Q: What does PBEsol give for the (001) surface of CuP2 (space group P21/c) (13.7 Å film)?
A: The VBM depth below vacuum is 5.30 eV.

Q: What does r2SCAN give for La$_{2}$Cu$_{5}$Au (space group Amm2)?
A: The transverse sound velocity v$_{t}$ of the polycrystalline aggregate is 1.649 km/s and the elastic Debye temperature θ$_{D}$ is 205.3 K.

Task: estimate the r2SCAN result for MoWPt$_{6}$Cu$_{4}$ (space group I4/mmm).
Answer: ΔH$_{f}$ -0.24 eV/atom

Q: What does HSE06 give for the MnFe$_{2}$Pt (100) surface (space group I4/mmm) (t$_{film}$ = 3.6 Å) (remark: not the ground state)?
A: The computed E$_{g}$ is 0.00 eV.

Task: estimate the SG4 result for In5AlP4Sb2 (space group Pm).
Answer: mean atomic volume 27.3 A^3/atom

Q: What does PBEsol give for Ba$_{2}$HgAsP (space group Cmc2$_{1}$)?
A: The mean atomic volume is 30.4 A^3/atom.

Q: What does PBEsol give for a Br$_\text{Cl}$ center (site 2 of 2) in SrTl$_{2}$SnCl$_{6}$ (space group R3) (substitution level 1/18)?
A: The substitution energy is 0.29 eV.

Q: What does rMS-RPBEl give for the (110) surface of Zr5MoRh4 (space group P4/mmm) (9.3 Å film)?
A: The computed E$_{g}$ is 0.00 eV.